Computed values

r2SCAN meta-GGA run on sinoite (Si2N2O), vacancy–hydrogen complex (V(O)–H(i)), charge state -2, C1 symmetry finished: hydrogen–silicon bond distance in the defect center = 1.558 Å, total spin magnetic moment = 1 μ_B
r2SCAN meta-GGA run on Si, hydrogen–oxygen complex (H(i)–O(i)), charge state -1, Cs symmetry finished: H-Si bond distance at the defect in the 64-site cell with one k-point = 1.629 Å, d_min(O–Si) at the defect (64-atom host supercell, 1 k-point) = 1.603 Å, total spin magnetic moment = 0 μ_B
HSE06 at r2SCAN's lattice run on hafnon (HfSiO4), vacancy–hydrogen complex (V(O)–H(i)), charge state +1, Cs symmetry (remark: the H fills the vacancy) finished: hydrogen–silicon bond distance in the defect center = 1.522 Å
PBEsol at r2SCAN's lattice run on corundum (Al2O3), silicon–hydrogen complex (Si(Al)–H(i)), charge state -1, C3 symmetry finished: hydrogen–silicon bond distance in the defect center = 1.430 Å
RPBE at r2SCAN's lattice run on 4H-SiC, chlorine–hydrogen complex (Cl(C)–H(i)), 4H host, C1-symmetric defect of net charge +1 finished: hydrogen–silicon bond distance in the defect center = 1.488 Å
r2SCAN meta-GGA run on low quartz (SiO2), vacancy–hydrogen complex (V(O)–H(i)), charge state -1, C1 symmetry finished: hydrogen–silicon bond distance in the defect center = 1.527 Å, total spin magnetic moment = 0 μ_B
RPBE at r2SCAN's lattice run on HfZrO4 (space group Pc), Si on Hf's site next to interstitial H, polar orthorhombic phase, Hf and Zr in alternate (001) planes, charge -1, C1 symmetry finished: hydrogen–silicon bond distance in the defect center = 1.406 Å
r2SCAN meta-GGA run on beta-Si3N4, silicon–hydrogen complex (Si(N)–H(i)), defect charge 0, near-Cs geometry, strictly C1 finished: hydrogen–silicon bond distance in the defect center = 1.478 Å, total spin magnetic moment = 0 μ_B